adsorbate-free Cu(100), surface Cu atom (bonded to 8 Cu, and to Cl and W of the adsorbate; 0.1 Å above the adsorbate-free surface's top heavy atom; one of 2 alike) beside the adsorbed product of the step WCl5 → WCl4* + Cl*, coverage 0.99 per nm²; r2SCAN ΔSCF on r2SCAN+rVV10 geometries (remark: its lab check passed, but had no case like this; may be in another magnetic state; the product may have lower forms); Cu 2p3/2 core-level binding energy (CLBE, Fermi-level reference, aligned to one measured peak) 932.13 eV; copper 2p3/2 core-electron binding energy shift (ΔCEBE) from the same level in the substrate -0.68 eV; initial-state contribution to the Cu 2p3/2 core-level shift relative to the substrate peak -0.39 eV; Cu 2p3/2 XPS shift due to final-state effects, measured from the substrate's own peak -0.29 eV